{"compound": "Zn(C2H5)F* dissociation into ZnF* and C2H5* on Pt(111)", "method": "optB88-vdW//rev-vdW-DF2", "remark": "this method puts whole depositions too far uphill", "reaction energy at infinite separation of the adsorbed species [eV]": -1.14}
{"compound": "amorphous Si28B24N54C8H10 cell representing SiBCN with 8 at.% H", "system": "reaction B-C + CH3OH → B-OCH3 + H-C of one molecule with one B-C bond, mean value for 3 representative bonds", "method": "PBE0-D3(BJ) on r²SCAN+rVV10 geometries", "remark": "the same calculation in r2SCAN+rVV10 missed its lab check on reaction energies; the glass is a bond-switching model; this glass's gap and easiest reactions may be those of defects; many such bonds gave no path", "Δ_rE relative to the infinitely separated molecule and glass, negative if exoergic [eV]": 0.58}
{"compound": "the reaction Al(CH3CH(CH2)CH3)(CH2CHCH2)* → Al(CH3CH(CH2)CH3)* + CH2CHCH2* on Al-terminated Ni2Al3(10-11)", "method": "RPBE//rev-vdW-DF2", "remark": "this method puts whole depositions too far uphill", "reaction energy at infinite separation of the adsorbed species [eV]": -0.76}
{"compound": "the reaction SiH4* → SiH3* + H* on Ru/Si-terminated CsCl-type RuSi(110) precovered with 6.2 CO per nm²", "system": "0.97 nm² cell", "method": "optB88-vdW//rev-vdW-DF2", "remark": "not checked against measurements; it may split as it lands", "reaction energy at infinite separation of the adsorbed species [eV]": -0.28}
{"compound": "CH3CH2OH* dissociation to CH3CHOH* + H* on Cl/Ru(0001) with 5.9 Cl atoms/nm²", "system": "supercell area of 1.02 nm²", "method": "RPBE//rev-vdW-DF2", "remark": "not checked against measurements", "reaction energy at infinite separation of the adsorbed species [eV]": 0.78}
{"compound": "amorphous Si4O5N2", "system": "reaction Si-N + HBr → Si-Br + H-N of one molecule with one Si-N bond, mean over 3 typical bonds", "method": "r²SCAN+rVV10", "remark": "this method missed its lab check on reaction energies; a learned potential made the glass; many such bonds gave no path; at some sites the attacked bond doesn't fully break", "Δ_rE relative to the infinitely separated molecule and glass, negative if exoergic [eV]": 1.26}
{"compound": "H-terminated InN(000-1) apart from the reaction site", "system": "reaction C2H5* + H* → C2H6(g) (recombinative desorption) at two neighbouring top atoms (N-C2H5 and N-H), three-quarters of the surface atoms H-terminated, A = 1.30 nm² per cell", "method": "r²SCAN+rVV10", "remark": "not checked against measurements; its electronic state is in doubt", "reaction energy with products still adsorbed [eV]": 3.51, "energy required to desorb the gaseous product [eV]": 0.27}
{"compound": "SiH2CH3* dissociation to CH3* and SiH2* on the mixed Ni/Si termination of NiSi(010) (b < a < c setting)", "method": "r²SCAN+rVV10//rev-vdW-DF2", "remark": "not checked against measurements; a bond is so stretched that an adsorbate may be little more than its pieces", "reaction energy at infinite separation of the adsorbed species [eV]": -0.58}
{"compound": "reaction Hf(CH3NCH2)(N(CH3)2)2(Cp)* → Hf(N(CH3)2)2(Cp)* + CH3NCH2* on Si-terminated HfSi(210) (axes b < c < a)", "method": "RPBE//rev-vdW-DF2", "remark": "this method puts whole depositions too far uphill", "reaction energy at infinite separation of the adsorbed species [eV]": -0.74}
{"compound": "Si(110), with one H on each top Si atom", "system": "etch step (*Si)(*SiH)SiBr2 + Br(g) → (*SiH)SiBr3 + *Si• (Br• breaking the Si-Si back bond; once the site has reacted with 1 HBr), 1.25 nm² cell", "method": "HSE06-D3(BJ)//r²SCAN+rVV10", "remark": "not checked against measurements; without the halogen atom's spin-orbit coupling", "E(product) − E(separated reactants) [eV]": -2.59}
{"compound": "Zr(CH3)I3* → ZrI3* + CH3* on D0₂₃ ZrAl3(110) (Al-terminated)", "method": "rev-vdW-DF2", "remark": "this method puts whole depositions too far uphill", "reaction energy at infinite separation of the adsorbed species [eV]": 0.31}
{"compound": "P-doped amorphous SiO2 (PSG) with eight Si atoms for every P atom (simulation cell Si32P4O74)", "system": "reaction P=O + H2 → P(H)-OH of one molecule with one P=O bond, mean value for 3 representative bonds", "method": "rev-vdW-DF2 on r²SCAN+rVV10 geometries", "remark": "the same calculation in r2SCAN+rVV10 missed its lab check on reaction energies; the glass is a bond-switching model", "Δ_rE relative to the infinitely separated molecule and glass, negative if exoergic [eV]": 0.65}
{"compound": "amorphous Ga2O3", "system": "reaction Ga-O + H2 → Ga-H + H-O of one molecule with one Ga-O bond, at one 1.92 Å bond picked as typical, with the attacked Ga bonded to 5 O, and the leaving O to 3 Ga at angles of 113° and 115° to the bond", "method": "PBE0-D3(BJ) on r²SCAN+rVV10 geometries", "remark": "the same calculation in r2SCAN+rVV10 missed its lab check on reaction energies; a learned potential made the glass; other bonds change too; the search is unsure in glasses with a metal; reducing the cations instead may be far more favourable", "Δ_rE relative to the infinitely separated molecule and glass, negative if exoergic [eV]": 0.98}
{"compound": "ZnF2(110) with one added ZnF2 unit", "system": "ligand transfer F* + SiCl2(CH3)2 → Cl* + SiFCl(CH3)2, which hands Cl to the added Zn atom (originally bonded to 5 F), 1.65 nm² cell", "method": "rev-vdW-DF2//r²SCAN+rVV10", "remark": "not checked against measurements; the product has a lower form", "ΔE_rxn (separated reactants → separated products) [eV]": -0.64, "E_des(product) [eV]": 1.01}
{"compound": "AlCl3* + CuCl* -> AlCl4* + Cu* on Al/Cu-terminated θ CuAl2 (101)", "method": "RPBE//rev-vdW-DF2", "remark": "this method puts whole depositions too far uphill", "reaction energy at infinite separation of the adsorbed species [eV]": 0.30}
{"compound": "hydroxylated hexagonal La2O3(0001) at a coverage of 10.0 OH per nm²", "system": "reaction O-H* + TaCl5 → O-TaCl4* + HCl (first ligand exchange), 1.20 nm² supercell", "method": "rev-vdW-DF2//r²SCAN+rVV10", "remark": "not checked against measurements", "ΔE_rxn from the separated reactants to the separated products [eV]": -1.98, "reaction energy to the adsorbed product state, referenced to the separated reactants, before desorption [eV]": -2.28, "energy required to desorb the gaseous product [eV]": 0.30}